PBEsol+DMFT gives a S_F center (next to 2 Ni and 1 Zn) in orthorhombic strontium nickel zinc fluoride (SrNi2ZnF8) (Cmmm) (sublattice concentration 1/32) a largest local d moment surviving at long times in the paramagnet of 1.940 Bohr magnetons and a largest unscreened (instantaneous) d-shell local moment of 1.956 Bohr magnetons.

GGA-PBEsol gives a neutral Ti vacancy in TiAl2 (I4/mmm) (27-atom cell, Ti-rich) a ΔE_f of 1.9 eV.